| formula | space group | case | theory | remark | result |
|---|---|---|---|---|---|
| reconstructed bare β-Si3N4(0001) after substitution of Br for N (4.0 N sites per nm², 3 Br per site) | - | 1.50 nm² surface cell | r²SCAN+rVV10 | a rebuilt layer, which a real surface needn't reach | mean Bader charge before the modification (lifted surface Si bonded to 3 Br of the added atoms) 3.09 e; mean Bader charge after the modification (lifted surface Si bonded to 3 Br of the added atoms) 2.86 e |
| low quartz (silicon dioxide) | - | defect pair of a substitutional C impurity at the Si site and a substitutional Al impurity at the Si site, lowest-energy structure taken separately for each charge | DD-r²SCAN | the supercell may bias an open shell's anisotropy; not checked against measurements | slope of the formation energy with tensile biaxial strain in the (001) plane (charge 0) -16 meV/%; slope of the formation energy with tensile strain under uniaxial stress along [100] (charge 0, minimum over orientations) -28 meV/%; slope of the formation energy with tensile strain under uniaxial stress along [100] (charge 0, maximum over orientations) 31 meV/% |
| antipolar orthorhombic (Pbca) HfO2 with N on 3.12% of the anion sites and F on 3.12% of the anion sites | - | stress-free, Hf32O60N2F2 cell | r2SCAN meta-GGA | not checked against measurements | shortest edge of the pseudocubic cell 5.015 Å; middle edge of the pseudocubic cell 5.079 Å; longest edge of the pseudocubic cell 5.230 Å |
| Nb4N3 | I4/mmm | boron trapped by the nitrogen vacancy, most stable of the nonequivalent N vacancy sites, B neighboring 6 Nb | r²SCAN+rVV10 on rescaled r²SCAN geometries | not checked against measurements; includes the vacancy's move to another kind of site; a site further from the vacancy may bind it more | binding energy of interstitial B to the vacancy (positive if they attract, without zero-point energy) -0.01 eV; binding energy of interstitial B to the vacancy (positive if they attract, with zero-point energy from r2SCAN) -0.01 eV |
| palladium silicide | P-62m | Sc diffusion by exchange with a vacancy, occupying the Pd lattice site, associated with a missing Pd atom | r2SCAN meta-GGA | not checked against measurements | solute-vacancy binding energy (positive if they attract) 0.08 eV |
| interstitial H near the interfaces of HfO2 on an interfacial SiO2 layer on Si(001) | - | a-HfO2 region, 2.0 Å from interface 3 (second interface of SiO2 with HfO2), 1×O at q = +1, 2×Hf at q = -1 | HSE06 hybrid DFT | one site in one model; its depth differs with its charge; this method missed its lab check | transition level above valence band of Si (+1/-1) 0.42 eV; transition level below conduction band of Si (+1/-1) 0.71 eV; transition level above valence band of amorphous HfO2 (+1/-1) 3.64 eV; transition level below conduction band of amorphous HfO2 (+1/-1) 1.91 eV; transition level above valence band of amorphous SiO2 (+1/-1) 4.28 eV; transition level below conduction band of amorphous SiO2 (+1/-1) 3.20 eV |
| monoclinic hafnia | P21/c | defect pair of a substitutional W impurity at the Hf site and a substitutional Sn impurity at the Hf site, charge -1, spin 1/2, about C1 symmetry, nucleus: Hf with 7 O at 2.05 to 2.24 Å, 3.4 Å from the atom with the most spin | HSE06 hybrid DFT | hardly checked against measurements for such a metal; this charge is never the stable one; may be spin-contaminated; the isotropic part lacks core polarization | isotropic ¹⁷⁷Hf hyperfine coupling a 15.8 MHz; axial ¹⁷⁷Hf hyperfine coupling b (A∥ = a + 2b) 0.49 MHz |
| 2H-aluminum nitride | - | defect pair of a substitutional Y impurity at the Al site and a substitutional Y impurity at the Al site, charge -1, spin 1/2, about Cs symmetry, nucleus: N with 4 Al at 1.87 to 1.94 Å, 3.64 Å from the atom with the most spin | HSE06 hybrid DFT | - | isotropic ¹⁴N hyperfine coupling a 21.5 MHz; axial ¹⁴N hyperfine coupling b (A∥ = a + 2b) 1.02 MHz; net spin on the atom (in its Voronoi cell) 0.045 electrons; net s spin on the atom (in its PAW sphere) 0.007 electrons; net p spin on the atom (in its PAW sphere) 0.012 electrons |
| Si(100)-(2×1), with one Cl on each dimer atom | - | one impact of a neutral 5 eV Cl atom, incident along the normal, on a line that passes 1.91 Å from Si 1.2 Å below the top and 0.14 Å from Si 2.5 Å below the top, slab at 0 K | r²SCAN molecular dynamics | one trajectory, not a mean | kinetic energy of the atoms that stay (at the run's end, after 312 fs) 2.69 eV; gain in potential energy (at the run's end, after 312 fs) 1.69 eV; energy carried off by the damping that stands for the surrounding solid (at the run's end, after 312 fs) 0.63 eV |
| fluorinated rutile SnO2(110), with 9.3 F per nm² | - | reaction Sn* + 4 F* + 3 Si(CH3)3(OCH3)(g) → Sn vacancy + SnF(OCH3)3(g) + 3 SiF(CH3)3(g) at a top Sn atom (originally bonded to 5 O and 1 F), 1.29 nm² cell | RPBE//r²SCAN+rVV10 | r2SCAN+rVV10 missed its lab check on which materials etch; sensitive to the slab's thickness; the last uptake includes an O atom's return to its site | overall reaction energy per atom removed 1.81 eV |
| Al diffusion along the Σ5 (001) twist grain boundary in fcc Rh | - | - | r2SCAN meta-GGA | this method missed its lab check | migration barrier of the pair of substitutional Al and a vacancy on Rh sites (along [310]) 0.66 eV; migration barrier of the pair of substitutional Al and a vacancy on Rh sites (along [-130]) 0.68 eV; migration barrier of the Al interstitial or interstitialcy (along [310]) 0.69 eV; migration barrier of the Al interstitial or interstitialcy (along [-130]) 0.70 eV |
| decomposition of chemisorbed or physisorbed CH3CH2CH to surface-bound CH3CH2C and H on Si/Ti-terminated Ti5Si3(0001) | - | - | r²SCAN+rVV10//rev-vdW-DF2 | not checked against measurements; run without spin, with rev-vdW-DF2's change with spin added; the program warned about an electronic state | reaction energy (each species adsorbed separately) -1.18 eV |